First-principles data

gaseous Mo(EtCp)(CO), name: carbonyl(ethylcyclopentadienyl)molybdenum by PBE0-D3(BJ)//ωB97X-D3(BJ) (remark: a ground state's spin is unsure) -> adiabatic electron affinity Eea 0.76 eV
gaseous Co(NO)(thf), name: nitrosyl(tetrahydrofuran)cobalt by ωB97M-V//ωB97X-D3(BJ) (remark: not checked against measurements; spin-contaminated) -> adiabatic electron affinity (AEA) with the anion as a loose complex of fragments 0.22 eV